DFT results

Compound; Space group; Theory; Result
WCoNi2; I-4m2; DFT-r2SCAN; "mean Bader atomic volume of tungsten 13.6 Å3; mean Bader atomic volume of cobalt 10.9 Å3; mean Bader atomic volume of nickel 10.9 Å3"
BaSr4; R-3m; DFT-r2SCAN; E_form -0.01 eV per atom
SrSc2Se4; P2/m; r2SCAN+rVV10; "Sc 3d PDOS per atom integrated over occupied states 1.6; Se 4p PDOS per atom integrated over occupied states 4.9; selenium 4p band centre (filled states only, valence band top at zero) -2.27 eV"
Mg8Pd2In3; Cmmm; DFT-r2SCAN; "Pd 4d PDOS per atom integrated over occupied states 9.7; centroid of the occupied Pd 4d PDOS (EF = 0) -3.37 eV; In 5s PDOS per atom integrated over occupied states 1.6; centroid of the occupied In 5s PDOS (EF = 0) -5.39 eV; In 5p PDOS per atom integrated over occupied states 3.1; centroid of the occupied In 5p PDOS (EF = 0) -2.43 eV"
CmSb3S6; P21/m; r2SCAN+rVV10; "average QTAIM charge on Cm 1.85 e; mean Bader charge on antimony atoms 1.27 e; mean Bader charge on sulfur atoms -0.94 e"
C8H12FNO4S; P-1; r2SCAN+rVV10; "hole effective mass at 4° from the a axis 3.3 m₀; mh at 6° to the (001) plane normal 10 m₀"
Ca2Ag4ZnGa3; P-4m2; DFT-r2SCAN; "width of the photon-energy range with hyperbolic dispersion 0.00 eV; mean imaginary part of the interband dielectric function from 800 to 2500 nm 31"
SrMgAg4In2; R-3m; DFT-r2SCAN; "R(450 nm) 64 %; R(550 nm) 56 %; R(633 nm) 74 %; R(650 nm) 76 %"
CeIn2; Imma; DFT-r2SCAN; net spin moment 0.50 μB per atom
BaAc2NpN5; Immm; r2SCAN shifted to the HSE06 gap; "refractive index for 589 nm light polarised parallel to the a-axis 3.38; index of refraction for b-polarized light (589 nm) 3.46; refractive index along the c axis at 589 nm 3.32"
LaCoPdGe2; I-4m2; DFT-r2SCAN; "electric field gradient Vzz at La -1.66 ×10²¹ V/m²; quadrupole asymmetry parameter for lanthanum 0.09; modulus of the lanthanum nuclear quadrupole coupling e²Qq/h 8.29 MHz; highest NQR transition frequency for La 1.77 MHz; electric field gradient Vzz at Co -1.03 ×10²¹ V/m²; quadrupole asymmetry parameter for cobalt 0.04"
TiTa3; P4/mmm; DFT-r2SCAN; "total DOS at the Fermi energy calculated with SOC 1.31 per eV per atom; cohesion energy calculated with SO coupling 6.75 eV per atom"